Simulation summary

We ran RPBE//rev-vdW-DF2 on the reaction CH2C(O)O* → CHC(O)O* + H* on Mo(110) (remark: not checked against measurements) and found that its ΔE_rxn (species adsorbed separately) is -0.13 eV.
We ran optB88-vdW//rev-vdW-DF2 on MoF₅ adsorbed on (112)-oriented, Si-terminated tetragonal MoSi₂ after predeposition of 16.9 Si atoms per nm² (surface cell area 1.24 nm²) (remark: the same calculation in rev-vdW-DF2 missed its lab check on clean surfaces; the surface itself rearranges; the layer rearranges into a lower form than its reference; an adsorbed state may be short-lived; a ligand has nearly left the adsorbed molecule; the layer has a lower arrangement that the search missed) and found that its E_ads (negative if bound) is -2.05 eV and its ΔΔE_ads vs. clean surface (positive = weaker binding) is 0.82 eV.
When the gas-phase reaction InH(NMe2)2 → In(NMe2)2 + H is calculated with ωB97M-V//PBE0-D3(BJ) (remark: not checked against measurements), the bond dissociation enthalpy, ΔH_298 is 300.2 kJ/mol, the ΔG (298 K, 1 bar) is 267 kJ/mol, the ΔG (500 K, 1 bar) is 243 kJ/mol and the ΔG (700 K, 1 bar) is 219 kJ/mol.
When a near-interfacial V_O center in the SiO₂ (amorphous)/β-Ga₂O₃(2̄01) stack (a-SiO₂ side, 1.4 Å from interface 1, site with 2 Si nearest neighbors) is calculated with DFT-HSE06 (remark: one site in one model; a metastable level; this method missed its lab check), the E(+1/0) − EV(β-Ga₂O₃) is 2.53 eV, the transition level below conduction band of β-Ga2O3 (+1/0) is 1.66 eV, the (+1/0) charge transition level above the VBM of amorphous SiO₂ is 3.35 eV and the energy from the +1/0 transition level up to the amorphous SiO₂ CBM is 4.12 eV.
We ran transition-state theory on r²SCAN+rVV10 on the reaction Ru(tmm)(CO)3 → Ru(tmm)(CO)2* + CO* (Ru(tmm)(CO)3 = tricarbonyl(trimethylenemethane)ruthenium) at a full inhibitor layer of butylphosphonic acid (bound by BuPO3H2 → PC4H10O3* + ½ H2; 5.7 per nm²), less one molecule per cell, on pristine Ru(0001) (10 Pa gas pressure, 1.57 nm² cell) (remark: not checked against measurements; from a constrained structure, not a true saddle; the inhibitors move aside, over an unknown barrier; the reference layer relaxed to a lower form; with estimated vibrations) and found that its log10 of the prefactor of the reaction from the adsorbed state in s⁻¹ at 250 °C is 12.5 and its log10 of the rate constant from the adsorbed state in s⁻¹ at 250 °C is -18.6.
We ran HSE06 (partly with r²SCAN force constants) + T-matrix and Boltzmann transport on a gold-on-silicon substitution in beta-Si₃N₄ (off-centre Au configuration, q = -3, n_def = 1 × 10^20 cm^-3, phonon–electron scattering omitted) (remark: the same calculation in r2SCAN missed its lab check on dopants that give free carriers; the defect's scattering is probably a little low; this method makes the pure crystal's conductivity far too high) and found that its κL (⊥ c, 300 K) is 33.6 W/mK and its c-axis lattice thermal conductivity κL at room temperature is 63.3 W/mK.
When the removal of one surface atom as HfF4(g) on initially bare HfO₂(1̄11) (monoclinic phase), 5.3 O/nm² exchanged, 2 F in for every O out (1.31 nm² surface cell) is calculated with HSE06//r²SCAN+rVV10 (remark: not checked against measurements; an upper bound), the minimum removal energy over the sites sampled, any ligands coming from the surface is 4.09 eV.
We ran B2GP-PLYP-D3(BJ)//ωB97X-D3(BJ) on the gas-phase ion-pair formation e⁻ + SiMe2Et → SiMe2⁻ + C2H5⁺ + e⁻ (remark: not checked against measurements) and found that its thermodynamic energy threshold E_thr at 0 K is 10.19 eV.
When a germanium-on-silicon substitution in low quartz (SiO₂) is calculated with DFT-r2SCAN, the Bader charge of the Ge atom in charge state 0 is 2.59 e and the Bader charge of the Ge atom in charge state -2 is 1.44 e.
When a fluorine-on-carbon substitution complexed with a phosphorus-on-silicon substitution in 4H-SiC (4H polytype, charge +1, spin 1/2, on the hexagonal site of Si and the quasi-cubic site of C, about C1 symmetry, nucleus: Si with 4 C at 1.88 to 1.90 Å, 2.96 Å from the atom with the most spin) is calculated with r²SCAN on HSE06 geometries (remark: the isotropic part lacks core polarization), the A_iso(²⁹Si) is -25.4 MHz and the ²⁹Si dipolar hyperfine coupling T (A∥ = a_iso + 2T) is -2.13 MHz.
When O_i in a-In-Ga-Zn-O (In:Ga:Zn = 1:3:6) (where at net charge 0 the defect is a peroxide dumbbell, its two O ends bound to Zn at 1.96/1.98 Å and 2.01/2.07 Å respectively) is calculated with DFT-r2SCAN (remark: a learned potential made the glass; not checked against measurements, and a related check on crystals missed; one site in one model; includes a lasting rearrangement of the glass), the E(-2/0) - E_VBM is 0.63 eV.
When the gas-phase dissociative ionization e⁻ + SeO(OH)2 → Se(OH)2⁺ + O + 2 e⁻ is calculated with CCSD(T)//ωB97X-D3(BJ) (remark: not checked against measurements), the thermodynamic energy threshold E_thr at 0 K is 12.96 eV.
We ran DFT-r2SCAN on an O atom (bonded to 3 In and 1 Zn; 3.85 Å from the defect) at an O vacancy holding one H (charge +1; as H on metal; the missing O was bonded to 1 In and 3 Zn; nearest metals Zn at 1.9 Å, Zn at 2.3 Å, In at 2.6 Å, Zn at 2.9 Å and Ga at 3.2 Å) in a-InGaZnO₄ (cooling rate 270 K/ps) (remark: not checked against measurements; a learned potential made the glass; includes a lasting rearrangement of the glass; without the cell's charged background, about 0.2 eV higher per unit of positive charge; with the core hole its sign may differ) and found that its initial-state oxygen 1s core-electron binding energy minus its mean value in the film without defects is -0.21 eV and its initial-state ΔBE(O 1s) vs. the same atom without the defect is -0.64 eV.
When model 2 of the a-SiO₂/a-InGaZnO₄ interface with a nearby oxygen vacancy (a-InGaZnO₄ side, 5.2 Å from interface 1, local coordination 1 Ga + 1 In + 2 Zn) is calculated with DFT-HSE06 (remark: one site in one model), the M_tot (spin) for charge state 0 is 0.00 Bohr magnetons and the d_min(Ga-Zn) across the vacancy, q = 0 is 2.42 Å.
We ran PBE0-D3(BJ) on the gas-phase reaction TaF3Cl2 → TaF3Cl + Cl and found that its bond dissociation enthalpy, ΔH_298 is 401.4 kJ/mol and its entropy of reaction, ΔS_rxn (T = 298 K, P = 1 bar) is 148 J/(mol K).
When a C atom (bonded to 3 C; C-C 1.35 to 1.49 Å; one of 2 alike) of gaseous pentamethylcyclopentadiene (C5Me5H) (gas phase, single molecule) is calculated with PBEsol ΔSCF on r²SCAN+rVV10 geometries, the C 1s core-electron binding energy (CEBE) relative to vacuum after calibration to a single measured line is 289.72 eV and the ΔBE(C 1s) vs. gas-phase CH₄ (reference C bonded to 4 H) is -1.12 eV.